Simulation summary

compound; system; method; remark; out-of-plane IR intensity per cell [km/mol]
α-cristobalite SiO2(101) surface with 4.9 NH2/nm²; band of the antisymmetric N-H stretch of weakly hydrogen-bonded NH2 bonded to Si (one mode per cell) at the reacting site before the step N-H* + SiMe3(NMe2) → N-SiMe3* + HNMe2, slab model with a cell area of 1.6 nm²; rev-vdW-DF2; "not checked against measurements; one of several forms of this termination"; 6.1